Compound, Space group, System, Functional, Result
CdKI3, Cmcm, temperature: 300, "PET-OMat, anharmonic (SCPH), static frequency at 300 K (on a structure that the potential relaxed and DFT didn't)", static frequency of the lowest Γ-point optical phonon at 300 K from SCPH with a machine-learned potential 25 cm⁻¹
AlCuLi2Si2, P-4m2, -, DFT-r2SCAN, ρph(300 K) along the best-conducting direction (r2SCAN) 11.36 micro-ohm cm; resistivity anisotropy ρ_max/ρ_min (r2SCAN) 1.32; ρph(77 K) from Ziman's formula with r2SCAN 1.46 micro-ohm cm; phonon-limited TCR at 300 K 0.394 % per K; Drude relaxation time at 300 K (r2SCAN) 12.7 fs; r2SCAN plasma frequency 5.58 eV